{"compound": "HfSi2", "space_group": "Cmcm", "system": "Hf excess of 0.2 at.%", "method": "PBEsol + transition-state theory with r²SCAN vibrations", "remark": "the same calculation in r2SCAN missed its lab check on diffusion in compounds; a lower path may exist", "E_a of the net-transport (non-tracer) diffusivity of Hf along b at 300 °C [eV]": 2.68, "log10 D_Hf (cm²/s) at 100 °C, ∥ b, net transport, not tracer": -42.7, "log10 D_Hf (cm²/s) at 300 °C, ∥ b, net transport, not tracer": -30.0, "log10 D_Hf (cm²/s) at 400 °C, ∥ b, net transport, not tracer": -26.5}